Simulation summary

hexagonal HfPt$_2$Ga [P6$_3$/mmc] was studied in PBEsol (remark: without LO-TO splitting), where its highest optical phonon frequency at Γ equals 226 cm^-1.
cubic ordered Mg$_{1.75}$Zn$_{0.25}$Ge [P$\bar{4}$3m] was studied in WC, where its average volume per atom equals 21.0 A^3/atom.